MoAl₆O₁₂ in No. 148 by rMS-RPBEl (remark: doubtful) => conduction-band effective mass 6.35 m₀
trigonal Ge₂Bi₂Te₅ by rev-vdW-DF2 => conduction-band effective mass 0.13 m₀
zirconium disulfide (ZrS₂) in No. 186, -1% biaxial strain in the (0001) plane by DFT-LDA (remark: doubtful: differences from other cells or methods may come from unequal k-meshes, smearings or other settings) => conduction-band effective mass 0.65 m₀
CuPS3 in P42/mnm, at 4 GPa by GAM (remark: doubtful: the result may have an error that comes from the set-up or the analysis) => conduction-band effective mass 5.19 m₀
yttrium(III) selenide (Y₂Se₃) in No. 206 by DFT (r2SCAN) => conduction-band effective mass 0.58 m₀
C₁₀H₄N₄S₄ in No. 14, at 4 GPa by rVV10 => conduction-band effective mass 2.44 m₀
Sc₂GeO₅ in No. 15, -2% uniaxial strain along [010] by r2SCAN+rVV10 => conduction-band effective mass 0.89 m₀
Sc2GeO4 in R-3m by DFT (r2SCAN) => conduction-band effective mass 0.63 m₀
Li₂SiWO₆ in No. 148, R-3 order with 100% unlike pairs by DFT (PBEsol) => conduction-band effective mass 1.16 m₀
lead zirconate (PbZrO₃) in No. 38, +1.5% uniaxial strain along [001] by AK13 => conduction-band effective mass 0.47 m₀
SrMgO₄ in No. 12, at 12 GPa by TASK => conduction-band effective mass 0.97 m₀
C₁₈H₁₂N₄ in No. 2, at 0.5 GPa by HISS => conduction-band effective mass 1.43 m₀
Na2PtS2 in Immm, -0.8% uniaxial strain along [010] by DFT (PBEsol) (remark: doubtful) => conduction-band effective mass 0.39 m₀
C20H17ClN2O4 in P1, at 8 GPa by r2SCAN+D3(BJ) (remark: doubtful) => conduction-band effective mass 3.20 m₀
Cs₃SO₄F in No. 140 by MVS => conduction-band effective mass 0.43 m₀
LaNaK₂F₆ in No. 87, -0.75% biaxial strain in the (001) plane by DFT (PBEsol) => conduction-band effective mass 0.56 m₀